Calculated properties

Within r2SCAN+rVV10, the reaction Sb(CH3)3(g) → Sb(CH3)2* + CH3* (dissociative adsorption; Sb(CH3)2 goes to the Sb atom and CH3 to the Ga atom) at two bonded surface atoms (bare Ga and bare Sb) on clean GaSb(110) surface (1.58 nm² cell) is found to have a product-state bond length of the newly formed Sb–Sb bond of 2.87 Å and a C–Ga distance for the bond formed in the reaction, in the product of 1.97 Å.